Computed values

r2SCAN-D4/SMD//B3LYP-D4 predicts that the aqueous cleavage of the Ge-Ge bond of Ge(GeH3)(OH)2-GeH3 (a cluster model of germanium) by HF (4 further explicit waters, etchant at 1 mol/L, associative path) (remark: this method missed its lab check; the change with temperature is unreliable; ωB97M-V's barriers for Ge and SiGe are far above those from measured etch rates) has a log10 of the Eyring rate constant per bond (s⁻¹) at 80 °C and 1 M etchant of -6.9.
PBE0-D3(BJ)/SMD//B3LYP-D4 gives Ti–O bond cleavage in TiF3-OTi(OH)3 (a cluster model of TiO2) by HF2⁻ in aqueous solution (plus 3 explicit H2O, etchant conc. 1 M, route beginning with attachment of the incoming group to the metal) (remark: this method missed its lab check; the change with temperature is unreliable; the metal has fewer neighbors than in many solids, so may react far more easily than its film; the metal may hold too few waters; ωB97M-V's barriers on metals are below measured ones; forms with a further bridge, which can be much lower, were left out) a log10 of the Eyring rate constant per bond (s⁻¹) at 80 °C and 1 M etchant of 5.8.
ωB97M-V/C-PCM//B3LYP-D4 predicts that the aqueous oxidation of the Si-Si bond of Si(SiH3)F2-SiH3 (a cluster model of silicon) by HO2⁻ (2 further explicit waters, etchant at 1 mol/L, multistep oxidation) (remark: this method missed its lab check; the change with temperature is unreliable) has a log10 of the Eyring rate constant per bond (s⁻¹) at 80 °C and 1 M etchant of 8.3.
LC-ωPBE-D3(BJ)/SMD//B3LYP-D4 gives the aqueous cleavage of the Si-H bond of Si-H at a corner of a ten-atom cage cut from silicon and capped with H, as on a (111) face (a cluster model of silicon) by NH2O⁻ (3 additional explicit H₂O, etchant at 1 mol L⁻¹, associative reaction path) (remark: this method missed its lab check; the change with temperature is unreliable) a log10 of the Eyring rate constant per bond (s⁻¹) at 80 °C and 1 M etchant of -5.3.
r2SCAN-D4/SMD//B3LYP-D4 gives the aqueous Ge(SiH3)(OH)2-SiH3 + HF reaction (Ge–Si cleavage, SiGe cluster model) (etchant at 1 mol/L, no additional explicit waters, direct adduct-free path) (remark: this method missed its lab check; the change with temperature is unreliable; ωB97M-V's barriers for Ge and SiGe are far above those from measured etch rates) a log10 of the Eyring rate constant per bond (s⁻¹) at 80 °C and 1 M etchant of -10.7.
PBE0-D3(BJ)/SMD//B3LYP-D4 predicts that the aqueous cleavage of the Si-Br bond of Si(SiH3)3-Br (a cluster model of silicon after a halogen's etch) by HF (4 further explicit waters, etchant at 1 mol/L, associative path) (remark: this method missed its lab check; the change with temperature is unreliable; rough, as its top isn't a saddle) has a log10 of the Eyring rate constant per bond (s⁻¹) at 80 °C and 1 M etchant of 6.1.
LC-ωPBE-D3(BJ)/SMD//B3LYP-D4 gives the aqueous-phase hydrolysis of the Ti-O linkage by water in the Ti(OH)3-OTi(OH)3 cluster representing TiO2 (hydrolysis in pure water, 3 additional explicit water molecules) (remark: this method missed its lab check; the change with temperature is unreliable; the metal has fewer neighbors than in many solids, so may react far more easily than its film; the metal may hold too few waters; ωB97M-V's barriers on metals are below measured ones; forms with a further bridge, which can be much lower, were left out) a log10 k (Eyring, per bond, k in s⁻¹, 80 °C, pure water) of 5.3 and a log10 k (Eyring, per bond, k in s⁻¹, 160 °C, pure water) of 4.7.
DLPNO-CCSD(T)/CBS//B3LYP-D4 plus ωB97M-V/SMD solvation gives the aqueous cleavage of the Si-N bond of SiF3-N(CH3)2 (a cluster model of SiCN) by OH⁻ (3 further explicit waters, etchant at 1 mol/L, associative path) (remark: this method missed its lab check; the change with temperature is unreliable; ωB97M-V's Si-N barriers are far below those from measured etch rates) a log10 of the Eyring rate constant per bond (s⁻¹) at 80 °C and 1 M etchant of 4.1.